{"formula": "amorphous InGaZnO4", "case": "In atom (bonded to 6 O; 3.51 Å from the defect) at an O vacancy holding one H (charge -1; as H on metal; the missing O was bonded to 1 In, 1 Ga and 2 Zn; nearest metals Ga at 2.0 Å, In at 2.1 Å, Zn at 2.3 Å, Zn at 2.4 Å and In at 3.6 Å)", "xc": "r2SCAN", "remark": "such values missed their lab check, which had only other elements; a learned potential made the glass; it may ionize in a larger cell; metals trap two of the electrons, and in HSE06 such forms are almost never as stable as charge +1", "indium-115 quadrupolar coupling C_Q [MHz]": -142, "asymmetry parameter of the nuclear quadrupole interaction": 0.56}